Computed values

Formula; Symmetry; System; Method; Remark; Result
Ge2SeTe; Cm, no. 8; (001) plane strained biaxially by -1.5%; mBJ; -; calculated minimum direct band gap 0.766 eV
MgHgZn2TeSe3; Cm; -; HSE12s; -; calculated minimum direct band gap 1.847 eV
AgPRb2; Cmcm, no. 63; -; MS-PBEl; -; calculated minimum direct band gap 1.451 eV
CdLa2O6Pt; R-3, no. 148; -; GW (G0W0 from r2SCAN); -; calculated minimum direct band gap 3.453 eV
BiO5RbSr2; Immm, no. 71; -; GW (G0W0 from r2SCAN); -; calculated minimum direct band gap 3.355 eV
Cl2OZn2; Fddd, no. 70; +1.5% [001] uniaxial strain, lateral dimensions fixed; r2SCAN0; -; calculated minimum direct band gap 4.993 eV
MoO8Ta2; Cmm2, no. 35; (100) in-plane biaxial strain of +2.4%, no out-of-plane cell relaxation; PBE0@PBE; -; calculated minimum direct band gap 3.811 eV
Br2ClCs2Hg2I3; Pm, no. 6; +1.6% [001] uniaxial strain, lateral dimensions fixed; RS-DDH; doubtful: the cell may not be fully relaxed; calculated minimum direct band gap 4.059 eV
YAlO3 (yttrium orthoaluminate); Pnma, no. 62; (100) in-plane biaxial strain of +3%, no out-of-plane cell relaxation; LMBJ; -; calculated minimum direct band gap 6.583 eV
Hg3Mg2Se5; I-4m2, no. 119; constrained to the Mg2Hg3S5 lattice; HSE; -; "calculated minimum direct band gap 1.427 eV; median photon energy of the optical transitions 5.971 eV"
As2CdCs4; R-3m, no. 166; -; HISS; -; "calculated minimum direct band gap 1.588 eV; hole effective mass (harmonic mean over directions) 1.299 m_e"
Al3B2InN6; P3m1, no. 156; P = 10 GPa; GW (G0W0 from PBE); -; calculated minimum direct band gap 2.166 eV
C6H8Cl2N2Ni; P2/c, no. 13; P = 6 GPa; DFT-LDA; -; calculated minimum direct band gap 0.520 eV
TeSO4; C2/c; at 8 GPa; HSE06+D3; -; calculated minimum direct band gap 3.950 eV
2H-CuO2Y; P6_3/mmc, no. 194; (10-10) plane strained biaxially by +2.4%; HSE; -; calculated minimum direct band gap 4.138 eV
BaAg2C2O6; P-3; on the lattice of PbAg2C2O6; HSE; -; calculated minimum direct band gap 4.889 eV